At the DFT-r2SCAN level, the (310) face of B2 CoBe (NM calculation) shows a work function of 4.48 eV.

At the DFT-r2SCAN level, the (107) surface of ZrGeSi (space group I41/amd) shows a work function of 4.25 eV.

At the DFT-r2SCAN level, the (110) face of ZrTaRu2 (space group Fm-3m) shows a work function of 4.33 eV.

According to DFT-r2SCAN, the (110) face of CaF2-type PtGa2 has a work function of 4.65 eV.

At the r2SCAN+rVV10 level, the (102) face of Cu3PSe4 (space group I-42m) shows a work function of 5.49 eV.

At the DFT-r2SCAN level, the (0001) face of OsBeSi (space group P3112) shows a work function of 4.89 eV.

At the r2SCAN+rVV10 level, the (001) face of CsB2C4N (space group C2/c) shows a work function of 1.53 eV.

According to DFT-r2SCAN, the (041) face of Nd2Ni2In (space group Cmmm) (NM calculation) has a work function of 3.22 eV.

According to DFT-r2SCAN, the (131) face of Sc2W5B7 (space group Cmcm) has a work function of 4.44 eV.

At the DFT-r2SCAN level, the (10-12) face of Ti3C (space group P-3m1) shows a work function of 3.96 eV.

At the DFT-r2SCAN level, the (0001) face of MgHf4Nb6Sn4C8 (space group R-3m) shows a work function of 5.14 eV.

At the DFT-r2SCAN level, the (001) face of Al3Mo8N16 (space group P2/m) shows a work function of 5.10 eV.